According to HSE, tetragonal CaCuNiP2 (I-4m2, #119) has a C33 of 228.9 GPa, a C44 of 93.57 GPa, a Poisson's ratio from the Hill-averaged bulk and shear moduli of 0.229, a longitudinal sound velocity v_l (polycrystalline) of 6.575 km/s, an aggregate shear-wave velocity V_S of 3.897 km/s and a Θ_D (elastic) of 524.8 K.
According to GGA-PBEsol, tetragonal Cu2YGaS4 (I-4, #82) has a C33 of 105.1 GPa, a C44 of 12.09 GPa, a Poisson's ratio from the Hill-averaged bulk and shear moduli of 0.419, a longitudinal sound velocity v_l (polycrystalline) of 4.757 km/s, an aggregate shear-wave velocity V_S of 1.778 km/s and a Θ_D (elastic) of 220.4 K.